DFT results

rhombohedral Y$_{2}$Ti$_{2}$Co$_{15}$ (space group No. 166) by r²SCAN+DMFT at 600 K with a fixed double counting => resistivity change with the assumed scattering rate scaled by 0.1 27 %, paramagnetic DMFT electronic thermal conductivity at 600 K 16.3 W m⁻¹ K⁻¹
rhombohedral Mn$_{3}$CoSi$_{4}$ (space group No. 146), j: 1.1, double counting: fixed, bands: r2scan, kelvin: 600 by r²SCAN+DMFT at 600 K with J = 1.1 eV and a fixed double counting => resistivity change with the assumed scattering rate scaled by 0.1 10 %, paramagnetic DMFT electronic thermal conductivity at 600 K 6.0 W m⁻¹ K⁻¹
rhombohedral Mg$_{3}$MnNi$_{8}$ (space group No. 160) by r²SCAN+DMFT at 600 K with a fixed double counting => resistivity change with the assumed scattering rate scaled by 0.1 53 %
Fe8Co2Ga (space group C2/m) by r²SCAN+DMFT at 600 K with a fixed double counting => resistivity change with the assumed scattering rate scaled by 0.1 5 %, thermoelectric power factor S²σ of the paramagnetic phase at 600 K from DMFT 0.0 μW/(cm K²), paramagnetic DMFT electronic thermal conductivity at 600 K 14.6 W m⁻¹ K⁻¹
tetragonal FeCo$_{4}$ (space group No. 87), j: 1.3, double counting: fixed, bands: r2scan, kelvin: 600 by r²SCAN+DMFT at 600 K with J = 1.3 eV and a fixed double counting => resistivity change with the assumed scattering rate scaled by 0.1 8 %, thermoelectric power factor S²σ of the paramagnetic phase at 600 K from DMFT 0.3 μW/(cm K²), paramagnetic DMFT electronic thermal conductivity at 600 K 16.9 W m⁻¹ K⁻¹
tetragonal Co$_{2}$ZnGa (space group No. 139) by r²SCAN+DMFT at 600 K with a fixed double counting => resistivity change with the assumed scattering rate scaled by 0.1 85 %
orthorhombic ScCoSn (space group No. 62) by r²SCAN+DMFT at 600 K with a fixed double counting => resistivity change with the assumed scattering rate scaled by 0.1 81 %
tetragonal TcCo$_{2}$Ga$_{4}$ (space group No. 123) by r²SCAN+DMFT at 600 K with a fixed double counting => resistivity change with the assumed scattering rate scaled by 0.1 83 %
tetragonal Fe$_{3}$Co$_{4}$Si (space group No. 139) by r²SCAN+DMFT at 600 K with a fixed double counting => resistivity change with the assumed scattering rate scaled by 0.1 7 %, thermoelectric power factor S²σ of the paramagnetic phase at 600 K from DMFT 2.9 μW/(cm K²), paramagnetic DMFT electronic thermal conductivity at 600 K 10.9 W m⁻¹ K⁻¹
Fe2CoB2 (space group P4/mbm) by r²SCAN+DMFT at 600 K with a fixed double counting => resistivity change with the assumed scattering rate scaled by 0.1 20 %, electronic thermal conductivity at 600 K from DMFT 15.7 W m⁻¹ K⁻¹
α-MnAs by r²SCAN+DMFT at 600 K with a fixed double counting => resistivity change with the assumed scattering rate scaled by 0.1 2 %, thermoelectric power factor S²σ of the paramagnetic phase at 600 K from DMFT 0.2 μW/(cm K²), electronic thermal conductivity at 600 K from DMFT 7.97 W m⁻¹ K⁻¹
CrWO4 (space group Cmmm) by r²SCAN+DMFT at 600 K => resistivity change with the assumed scattering rate scaled by 0.1 84 %
rhombohedral Co$_{7}$Ni$_{6}$ (space group No. 166) by r²SCAN+DMFT at 600 K with a fixed double counting => resistivity change with the assumed scattering rate scaled by 0.1 19 %, paramagnetic DMFT electronic thermal conductivity at 600 K 26.7 W m⁻¹ K⁻¹
trigonal MnCoGa (space group No. 164), double counting: fixed, bands: r2scan, kelvin: 600 by r²SCAN+DMFT at 600 K with a fixed double counting => resistivity change with the assumed scattering rate scaled by 0.1 4 %, thermoelectric power factor S²σ of the paramagnetic phase at 600 K from DMFT 0.4 μW/(cm K²), paramagnetic DMFT electronic thermal conductivity at 600 K 7.9 W m⁻¹ K⁻¹
cubic FeIr$_{3}$ (space group No. 221) by r²SCAN+DMFT at 600 K with a fixed double counting => resistivity change with the assumed scattering rate scaled by 0.1 75 %
CaTm3Mn4Si4 (space group P4mm) by r²SCAN+DMFT at 600 K with a fixed double counting => resistivity change with the assumed scattering rate scaled by 0.1 2 %, thermoelectric power factor S²σ of the paramagnetic phase at 600 K from DMFT 0.1 μW/(cm K²), paramagnetic DMFT electronic thermal conductivity at 600 K 5.7 W m⁻¹ K⁻¹
tetragonal Mn$_{3}$Pd (space group No. 115) by r²SCAN+DMFT at 600 K with a fixed double counting => resistivity change with the assumed scattering rate scaled by 0.1 3 %, thermoelectric power factor S²σ of the paramagnetic phase at 600 K from DMFT 0.0 μW/(cm K²), paramagnetic DMFT electronic thermal conductivity at 600 K 10.4 W m⁻¹ K⁻¹
cubic HfMn (space group No. 227) by r²SCAN+DMFT at 600 K with a fixed double counting => resistivity change with the assumed scattering rate scaled by 0.1 24 %, thermoelectric power factor S²σ of the paramagnetic phase at 600 K from DMFT 0.0 μW/(cm K²), electronic thermal conductivity at 600 K from DMFT 10.95 W m⁻¹ K⁻¹
tetragonal Fe$_{8}$Co (space group No. 139) by r²SCAN+DMFT at 600 K with a fixed double counting => resistivity change with the assumed scattering rate scaled by 0.1 11 %, thermoelectric power factor S²σ of the paramagnetic phase at 600 K from DMFT 0.0 μW/(cm K²), paramagnetic DMFT electronic thermal conductivity at 600 K 20.8 W m⁻¹ K⁻¹
Ti2MnFe3 (space group P63/mmc) by r²SCAN+DMFT at 600 K with a fixed double counting => resistivity change with the assumed scattering rate scaled by 0.1 31 %, paramagnetic DMFT electronic thermal conductivity at 600 K 13.9 W m⁻¹ K⁻¹
tetragonal MnCoAl$_{2}$ (space group No. 139), j: 0.88, double counting: fixed, bands: r2scan, kelvin: 600 by r²SCAN+DMFT at 600 K with J = 0.88 eV and a fixed double counting => resistivity change with the assumed scattering rate scaled by 0.1 16 %, thermoelectric power factor S²σ of the paramagnetic phase at 600 K from DMFT 0.5 μW/(cm K²), paramagnetic DMFT electronic thermal conductivity at 600 K 11.6 W m⁻¹ K⁻¹
orthorhombic Fe$_{3}$Rh$_{5}$ (space group No. 65) by r²SCAN+DMFT at 600 K with a fixed double counting => resistivity change with the assumed scattering rate scaled by 0.1 11 %, thermoelectric power factor S²σ of the paramagnetic phase at 600 K from DMFT 0.0 μW/(cm K²), paramagnetic DMFT electronic thermal conductivity at 600 K 25.0 W m⁻¹ K⁻¹
orthorhombic CrFeP (space group No. 62) by r²SCAN+DMFT at 600 K with a fixed double counting => resistivity change with the assumed scattering rate scaled by 0.1 6 %, thermoelectric power factor S²σ of the paramagnetic phase at 600 K from DMFT 0.1 μW/(cm K²), paramagnetic DMFT electronic thermal conductivity at 600 K 4.8 W m⁻¹ K⁻¹
Heusler Co$_{2}$FeSn (space group No. 225) by r²SCAN+DMFT at 600 K with a fixed double counting => resistivity change with the assumed scattering rate scaled by 0.1 9 %, thermoelectric power factor S²σ of the paramagnetic phase at 600 K from DMFT 11.5 μW/(cm K²), paramagnetic DMFT electronic thermal conductivity at 600 K 9.2 W m⁻¹ K⁻¹